Simulation summary

crystal	case	method	remark	result
low-density a-InGaZnO₄ (ρ = 5.24 g/cm³)	Zn atom (bonded to 5 O at 2.01 to 2.18 Å), melt-quench model no. 6, without defects	r²SCAN	such values missed their lab check; a learned potential made the glass	zinc-67 quadrupolar coupling C_Q 17.0 MHz; quadrupolar asymmetry parameter η_Q 0.51
amorphous multicomponent oxide with In, Ga and Zn cations in a mole ratio of 2:1:1	Zn atom (bonded to 5 O; to 4 O without the defect; 3.22 Å from the defect) at an O vacancy (charge 0; the missing O was bonded to 3 In and 1 Ga; nearest metals In at 1.5 Å, In at 1.9 Å, Ga at 2.4 Å, In at 2.8 Å and Zn at 3.2 Å)	HSE06 on r2SCAN geometries	such values missed their lab check; a learned potential made the glass; includes a lasting rearrangement of the glass	zinc-67 quadrupolar coupling C_Q 18.3 MHz
amorphous multicomponent oxide with In, Ga and Zn cations in a mole ratio of 5:1:3	Zn atom (bonded to 4 O at 1.91 to 2.20 Å), melt-quench model no. 1, without defects	LAK on r2SCAN geometries	such values missed their lab check; a learned potential made the glass	zinc-67 quadrupolar coupling C_Q 33.3 MHz
amorphous Ga-Zn-O with Ga:Zn = 1:1	Zn atom (with a share of the trapped electrons; neighbours O at 1.98, 2.00 and 2.00 Å; nearest metal Ga at 2.33 Å; 4.2 Å from the defect) at interstitial H (charge -1; as a hydroxyl; nearest metals Zn at 2.3 Å, Ga at 2.3 Å, Ga at 2.5 Å, Ga at 3.2 Å and Zn at 3.3 Å)	r²SCAN	such values missed their lab check; a learned potential made the glass; it may ionize in a larger cell; metals trap two of the electrons, and in HSE06 such forms are almost never as stable as charge +1; includes a lasting rearrangement of the glass	zinc-67 quadrupolar coupling C_Q -13.2 MHz; quadrupolar asymmetry parameter η_Q 0.76
amorphous In-Zn oxide (In:Zn = 1:3)	Zn atom (bonded to 4 O; 2.64 Å from the defect) (the higher in coupling of 2 such) at interstitial H (charge +1; as a hydroxyl; nearest metals Zn at 2.5 Å, Zn at 2.5 Å, Zn at 2.6 Å, Zn at 2.6 Å and Zn at 2.6 Å)	LAK on r2SCAN geometries	such values missed their lab check; a learned potential made the glass; includes a lasting rearrangement of the glass	zinc-67 quadrupolar coupling C_Q 19.2 MHz
amorphous In-Ga-Zn oxide (In:Ga:Zn = 1:2:1)	Zn atom (bonded to 4 O; 3.99 Å from the defect) at an O vacancy (charge 0; the missing O was bonded to 3 Ga; nearest metals Ga at 1.6 Å, Ga at 1.6 Å, Ga at 2.4 Å, Ga at 3.2 Å and Zn at 3.4 Å)	r²SCAN	such values missed their lab check; a learned potential made the glass	zinc-67 quadrupolar coupling C_Q -17.0 MHz; quadrupolar asymmetry parameter η_Q 0.53
amorphous multicomponent oxide with In, Ga and Zn cations in a mole ratio of 4:2:3	Zn atom (bonded to 3 O; 2.62 Å from the defect) at interstitial H (charge -1; as a hydroxyl; nearest metals Zn at 2.6 Å, In at 2.6 Å, In at 2.7 Å, Ga at 2.8 Å and Ga at 3.1 Å)	HSE06 on r2SCAN geometries	such values missed their lab check; a learned potential made the glass; it may ionize in a larger cell; metals trap two of the electrons, and in HSE06 such forms are almost never as stable as charge +1	zinc-67 quadrupolar coupling C_Q 24.2 MHz
amorphous multicomponent oxide with In, Ga and Zn cations in a mole ratio of 2:1:3	Zn atom (bonded to 5 O; 2.94 Å from the defect) at an O vacancy (charge +2; the missing O was bonded to 2 In, 1 Ga and 1 Zn; nearest metals In at 2.4 Å, In at 2.5 Å, Zn at 2.6 Å, Ga at 2.8 Å and Zn at 2.9 Å)	r²SCAN	such values missed their lab check; a learned potential made the glass	zinc-67 quadrupolar coupling C_Q 12.6 MHz; quadrupolar asymmetry parameter η_Q 0.66
amorphous multicomponent oxide with In, Ga and Zn cations in a mole ratio of 1:3:6	Zn atom (neighbours O at 1.85, 1.90 and 1.91 Å; nearest metal Zn at 2.97 Å; 2.32 Å from the defect) at an O vacancy (charge +2; the missing O was bonded to 1 In, 2 Ga and 1 Zn; nearest metals Zn at 2.3 Å, In at 2.6 Å, Ga at 2.8 Å, Ga at 2.9 Å and Ga at 3.1 Å)	r²SCAN	such values missed their lab check; a learned potential made the glass	zinc-67 quadrupolar coupling C_Q 57.7 MHz; quadrupolar asymmetry parameter η_Q 0.14
amorphous In-Zn-O with In:Zn = 1:1	Zn atom (bonded to 4 O; 3.55 Å from the defect) at interstitial H (charge -1; as a hydroxyl; nearest metals Zn at 2.4 Å, Zn at 2.5 Å, In at 2.5 Å, In at 2.6 Å and In at 2.7 Å)	HSE06 on r2SCAN geometries	such values missed their lab check; a learned potential made the glass; it may ionize in a larger cell; metals trap two of the electrons, and in HSE06 such forms are almost never as stable as charge +1; includes a lasting rearrangement of the glass	zinc-67 quadrupolar coupling C_Q 25.5 MHz
amorphous multicomponent oxide with In, Ga and Zn cations in a mole ratio of 5:1:6	Zn atom (bonded to 5 O; to 4 O without the defect; 2.61 Å from the defect) at interstitial H (charge -1; as a hydroxyl; nearest metals In at 2.5 Å, In at 2.6 Å, Zn at 2.6 Å, Zn at 2.7 Å and In at 2.9 Å)	HSE06 on r2SCAN geometries	such values missed their lab check; a learned potential made the glass; it may ionize in a larger cell; metals trap two of the electrons, and in HSE06 such forms are almost never as stable as charge +1; includes a lasting rearrangement of the glass	zinc-67 quadrupolar coupling C_Q 18.6 MHz
amorphous multicomponent oxide with In, Ga and Zn cations in a mole ratio of 1:1:2	Zn atom (bonded to 5 O at 1.99 to 2.24 Å), melt-quench model no. 6, without defects	r2SCAN with semicore states	such values missed their lab check; a learned potential made the glass	zinc-67 quadrupolar coupling C_Q -18.9 MHz
amorphous multicomponent oxide with In, Ga and Zn cations in a mole ratio of 3:1:1	Zn atom (bonded to 3 O and 1 H; to 4 O without the defect; 1.75 Å from the defect) at interstitial H (charge -1; as H on metal; nearest metals Zn at 1.6 Å, Zn at 1.7 Å, In at 2.6 Å, In at 2.7 Å and In at 3.5 Å)	HSE06 on r2SCAN geometries	such values missed their lab check; a learned potential made the glass; usually not the lowest form at this charge; includes a lasting rearrangement of the glass; the sign means little, as η is near 1	zinc-67 quadrupolar coupling C_Q 29.5 MHz
amorphous Ga-Zn-O with Ga:Zn = 5:1	Zn atom (bonded to 4 O; 3.50 Å from the defect) at interstitial H (charge -1; as H on metal; nearest metals Ga at 1.6 Å, Ga at 2.5 Å, Ga at 2.8 Å, Ga at 3.0 Å and Ga at 3.3 Å)	LAK on r2SCAN geometries	such values missed their lab check; a learned potential made the glass; usually not the lowest form at this charge; the sign means little, as η is near 1	zinc-67 quadrupolar coupling C_Q -18.6 MHz
amorphous multicomponent oxide with In, Ga and Zn cations in a mole ratio of 2:1:2	Zn atom (bonded to 3 O and 1 H; to 4 O without the defect; 1.73 Å from the defect) at an O vacancy holding two H (charge +2; as one H on metal and a hydroxyl; the missing O was bonded to 1 In, 1 Ga and 2 Zn; nearest metals Zn at 1.8 Å, Zn at 2.0 Å, Ga at 2.2 Å, In at 2.9 Å and Zn at 3.3 Å)	HSE06 on r2SCAN geometries	such values missed their lab check; a learned potential made the glass	zinc-67 quadrupolar coupling C_Q 10.7 MHz
amorphous Ga-Zn-O with Ga:Zn = 1:5	Zn atom (bonded to 4 O; 3.61 Å from the defect) at an O vacancy (charge +2; the missing O was bonded to 4 Zn; nearest metals Zn at 1.9 Å, Zn at 2.4 Å, Zn at 2.7 Å, Zn at 2.8 Å and Ga at 3.1 Å)	r²SCAN	such values missed their lab check; a learned potential made the glass; includes a lasting rearrangement of the glass	zinc-67 quadrupolar coupling C_Q -19.4 MHz; quadrupolar asymmetry parameter η_Q 0.48
amorphous multicomponent oxide with In, Ga and Zn cations in a mole ratio of 3:1:2	Zn atom (bonded to 5 O; 3.74 Å from the defect) at an O vacancy (charge 0; the missing O was bonded to 3 In; nearest metals In at 1.8 Å, In at 1.8 Å, In at 2.1 Å, Ga at 3.6 Å and Zn at 3.7 Å)	LAK on r2SCAN geometries	such values missed their lab check; a learned potential made the glass	zinc-67 quadrupolar coupling C_Q 12.6 MHz
amorphous In-Zn-O with In:Zn = 1:5	Zn atom (bonded to 4 O; 3.88 Å from the defect) at an O vacancy (charge 0; the missing O was bonded to 1 In and 3 Zn; nearest metals Zn at 1.6 Å, Zn at 1.7 Å, In at 2.2 Å, Zn at 2.6 Å and Zn at 3.1 Å)	LAK on r2SCAN geometries	such values missed their lab check; a learned potential made the glass; the sign means little, as η is near 1	zinc-67 quadrupolar coupling C_Q 15.6 MHz
amorphous multicomponent oxide with In, Ga and Zn cations in a mole ratio of 1:1:4	Zn atom (bonded to 4 O; 3.91 Å from the defect) at an O vacancy holding one H (charge -1; as H on metal; the missing O was bonded to 4 Zn; nearest metals Zn at 1.1 Å, Zn at 1.6 Å, Zn at 2.2 Å, Zn at 3.2 Å and Zn at 3.3 Å)	r²SCAN	such values missed their lab check; a learned potential made the glass; metals trap two of the electrons, and in HSE06 such forms are almost never as stable as charge +1; includes a lasting rearrangement of the glass; the sign means little, as η is near 1	zinc-67 quadrupolar coupling C_Q -29.5 MHz; quadrupolar asymmetry parameter η_Q 0.97